Simulation summary

r²SCAN gives an O atom (bonded to 2 In and 1 Ga; 3.70 Å from the defect) at interstitial H (charge -1; as a hydroxyl; nearest metals Ga at 2.6 Å, In at 2.6 Å, In at 2.6 Å, Ga at 3.1 Å and In at 3.2 Å) in indium gallium oxide (amorphous, 1 In per 1 Ga) (remark: not checked against measurements; a learned potential made the glass; it may ionize in a larger cell; metals trap two of the electrons, and in HSE06 such forms are almost never as stable as charge +1; includes a lasting rearrangement of the glass; without the cell's charged background, about 0.2 eV higher per unit of positive charge; with the core hole its sign may differ) an initial-state chemical shift of the O 1s binding energy from its mean in the defect-free film of -0.12 eV and a ΔE_B(O 1s, initial state) with respect to the same site in the defect-free cell of 0.09 eV.